Calculated properties

[r2SCAN+rVV10] Au2IBr in P2/c: computed smallest direct gap including spin–orbit coupling (SOC) = 2.01 eV
[r2SCAN+rVV10] In3HfI7 in Cm: computed smallest direct gap including spin–orbit coupling (SOC) = 1.47 eV
[r2SCAN+rVV10] Rb3Bi2ScS6 in C2/m: computed smallest direct gap including spin–orbit coupling (SOC) = 1.70 eV
[r2SCAN+rVV10] BaPb2Se3 in Immm: computed smallest direct gap including spin–orbit coupling (SOC) = 1.02 eV
[r2SCAN+rVV10] PbAcAgS3 in P21/m: computed smallest direct gap including spin–orbit coupling (SOC) = 2.09 eV
[r2SCAN+rVV10] C16H18Cl2O2Sn in P-1: computed smallest direct gap including spin–orbit coupling (SOC) = 3.60 eV
[r2SCAN meta-GGA] Hf2ON2 in P1: computed smallest direct gap including spin–orbit coupling (SOC) = 2.49 eV
[r2SCAN meta-GGA] Na2Tl2B10O17 in C2/c: computed smallest direct gap including spin–orbit coupling (SOC) = 4.44 eV